Ga3Al2Sb2As3 (Imm2) was studied in PET-MAD-S 1.6 (machine-learned potential), where its compression modulus equals 59 GPa.

AgOScSe (Pmm2) (at 2 GPa) was studied in PBE+D3(BJ), where its lattice parameter a equals 3.137 angstrom, its cell parameter along the b axis equals 4.750 angstrom, its lattice parameter c equals 6.361 angstrom, its density equals 4.341 g cm⁻³, its average nearest-neighbor distance equals 2.213 angstrom and its mean distance between the scandium site and the 2 closest atoms equals 1.889 angstrom.

Within AM05, ordered In0.5Al0.5Bi (R-3m) is found to have a theoretical electronic band gap of 0.00 eV.

Within PET-OMAD-S (machine-learned potential), a sheet of ScSbSeSTe (+1% biaxial strain in its plane) is found to have a total energy per atom referenced to zero strain of 1.458 meV/atom and an average in-plane stress (tensile positive) of 0.842 N/m.

Within DFT (PBE), O7Pb3PtZr (I4mm) is found to have a volume per atom of 15.2 Å3/atom.

Within DFT (PBE), BiAl3O6 (Pm) (remark: doubtful: the gap is so narrow that the bands may be inverted) is found to have a CBM effective mass of 0.85 m_0.

Within DFT (PBE), Cs7CrAs4 (Pmn21) is found to have a formation energy from the elements of -0.30 eV/atom.

Within PW91, Ni2Pd (C2/c) (+0.8% biaxial strain in the (010) plane) is found to have a DOS within ~0.2 eV of E_F of 1.639 states/eV per atom, a spin polarization around the Fermi energy of -78.79 % and a highest spin moment of any atom of 0.706 Bohr magnetons.

Within r2SCAN+rVV10, Ge2Sb2SeTe4 (Cm) is found to have a formation energy from the elements of -0.06 eV/atom.

Ba2O6SnTi (Pmm2) (+1% biaxial strain in the (001) plane) was studied in CHGNet 0.3.0+D3(BJ) (machine-learned potential), where its total energy per atom referenced to zero strain equals 2.299 meV/atom and its ⟨σ_∥⟩ (tension positive) equals 2.656 GPa.

BaO6PbZr2 (Amm2) (at 3 GPa) was studied in HSE06@PBE, where its theoretical direct gap E_g,dir equals 5.280 eV.

HfNZr (Cmmm) was studied in DFT (PBEsol), where its volume per atom equals 15.4 Å3/atom.

Cr3Mn5Zr4 (P63/mmc) was studied in DFT (PBE), where its highest spin moment of any atom equals 1.490 Bohr magnetons.

Within DFT (PBEsol), Zn2SeTe (P3m1) (-1.5% biaxial strain in the (11-20) plane) is found to have a lattice parameter a of 4.094 angstrom, a lattice parameter c of 6.682 angstrom, a density of 5.696 g cm⁻³, an average nearest-neighbor distance of 2.468 angstrom, a d_min(Zn–first shell) of 2.420 angstrom and a maximum distance from Zn to its first-shell neighbors of 2.601 angstrom.

Al6Re (Cmcm) was studied in DFT (PBEsol), where its density equals 5.139 g cm⁻³, its average nearest-neighbor distance equals 2.572 angstrom, its lattice parameter a equals 7.584 angstrom, its cell parameter along the b axis equals 6.576 angstrom, its lattice parameter c equals 9.021 angstrom and its mean distance between the rhenium site and the 10 closest atoms equals 2.608 angstrom. Experimentally, it has a density of 5.1 g/cm³ (X-ray).

Within optB88-vdW, ordered CsPbCl1.5Br1.5 (P-4m2) (+2% biaxial strain in the (001) plane) is found to have a direction-averaged hole mass m_h (harmonic mean) of 0.175 m_0.